Calculated properties

Q: What does r2SCAN+U give for CrF7NaZr (Cmcm, no. 63)?
A: The D_calc is 3.48 g/cm³ and the energy relative to competing phases is 92 meV per atom.

Task: estimate the GGA-PBE result for AsLaLiSb (P4/nmm, no. 129).
Answer: energy relative to competing phases 1 meV per atom

Task: estimate the r²SCAN result for Cl2La3Si (Immm, no. 71) (spin polarization neglected).
Answer: heat of formation -1.62 eV/atom

Task: estimate the r²SCAN result for Br6Cs2CuSc (Fm-3m, no. 225).
Answer: optical dielectric constant calculated with r2SCAN 4.22

Q: What does r²SCAN give for AsF6Li3 (P-1, no. 2)?
A: The D_calc is 3.08 g/cm³ and the E_coh per atom is 4.06 eV/atom.

Q: What does r²SCAN give for FeNb (Pm-3m, no. 221)?
A: The D_calc is 8.45 g/cm³, the energy relative to competing phases is 91 meV per atom, the E_coh per atom is 5.49 eV/atom and the density of states at the Fermi energy is 0.84 per eV per atom.

Q: What does r2SCAN+rVV10 give for Bi2CdSr2 (Cmc2_1, no. 36)?
A: The bulk modulus is 31 GPa.

Q: What does GGA-PBE give for Be3Mn (Cmmm, no. 65)?
A: The D_calc is 3.81 g/cm³, the energy relative to competing phases is 249 meV per atom, the E_coh per atom is 3.71 eV/atom and the density of states at the Fermi energy is 0.51 per eV per atom.

Q: What does r²SCAN give for BCa3N4Y (C2/m, no. 12)?
A: The D_calc is 3.48 g/cm³, the energy relative to competing phases is 11 meV per atom and the E_coh per atom is 5.38 eV/atom.

Q: What does r2SCANh give for hafnium titanate (Cmmm, no. 65)?
A: The calculated band gap Eg is 3.46 eV.
Experimentally, HfTiO4 (orthorhombic, Pbcn) has an optical gap of 3.42 eV (nanostructure, nanocrystalline sputtered film, allowed indirect transition, optical transmission).

Q: What does r2SCAN+rVV10 give for Ba2SnTeS2 (Cm)?
A: The D_calc is 4.78 g/cm³, the energy relative to competing phases is 59 meV per atom and the E_coh per atom is 4.43 eV/atom.

Q: What does r²SCAN give for AgCoF6Li (C2/c, no. 15)?
A: The magnetic moment is 0.00 μ_B/atom.